barium cobalt copper oxide Ba4CoCuO6 (space group C2/m)
functional: PET-OMat-S (machine-learned potential)
remark: doubtful: the cell and its end members may not have kept one structure
ΔH_mix relative to Ba2CuO3 (Immm) and Ba2CoO3 (Immm): -20.17 meV atom⁻¹